First-principles data

Within EAM (force field), hexagonal CoCu6Pt (P-6m2) (under biaxial strain of -1.5% in the (0001) plane) is found to have an atomic volume of 11.4 Å3/atom.